Computed values

BaCaHf2O6 (Amm2)
functional: DFT-PBEsol
mean atomic volume: 14 A^3/atom